Calculated properties

With PBE, we obtain for the (010) surface plane of ordered Sn0.5Si0.5O2 in Cmmm (6.4 Å slab) an ionisation energy of 7.48 eV.
Calculations on V3Al in Pm-3n with PBE yield a unit-cell edge length a of 4.808 Å. Measurements on it find a = 4.829 Å (A15).